Calculated properties

crystal  symmetry  system  theory  remark  mean electron mass [m_e]
Cl5Fr2NbSe  No. 107  -  PBEsol  -  1.97
AlBaN3Si  No. 4  -  r2SCAN+rVV10  -  0.54
CaSeSrTe  No. 160  -  r²SCAN  -  0.38
AuKPRb  No. 40  -  r²SCAN  -  0.36
MnO6Pd2  No. 162  -  PBEsol  -  0.75
MgAg2Te2  P-3m1  -  LDA (VWN)  -  0.05
AsGa3InSb3  No. 6  -  HSE06  -  0.04
KCuO  Cmcm  -  HSE06  doubtful  1.16
Mg4SSeTe2  Amm2  -  PBEsol  -  0.22
Zn4SeTe3  P3m1  -  PBEsol  -  0.10
AuCa2N  No. 166  -  PBEsol  doubtful  0.13
LiSe2Y  No. 164  -  LDA  -  0.47
Bi2CdK4  No. 166  -  PBEsol  -  0.17
Al7P4Sb2As  P1  -  PBEsol  doubtful  0.31
AlBO4Zn  No. 82  -  PBEsol  -  0.43
F7LuNaY  No. 38  -  AM05  -  0.62
Li2MgPbSe4  No. 82  -  LDA  doubtful  0.24
GePb2Te3  P-3m1  -  r²SCAN  doubtful  0.13
AlGaN4Y2  No. 82  in the unit cell of In2GaAlN4  PBEsol  -  0.72
RbSeTl  No. 160  -  LDA  -  0.46
Al4AsGaSb4  No. 160  -  HSE06  -  0.08
Ag2Cs2KRbSb2  No. 6  -  LDA  -  0.52
Hf2S5SeZr  No. 8  -  optB88-vdW  doubtful  0.61
Ge2SSnTe2  No. 156  -  rSCAN  -  0.24
AgBiF4  No. 141  -  PBEsol+D3  -  1.04
Mg2Ge2P3Sb  C2  -  r²SCAN  -  0.24
C3Si2Ti  No. 156  -  r2SCAN+D3(BJ)-ATM  doubtful  1.10
InN4Sc2Y  No. 65  -  PBEsol  -  0.28
calcium thioaluminate (CaAl2S4)  No. 166  -  PBEsol+D3(BJ)  -  0.27
C4HfSi3  No. 160  -  LDA  -  0.70
Al4As4CdS  No. 160  -  r²SCAN  -  0.34
AlGa3In4P8  No. 115  -  AK13  -  0.21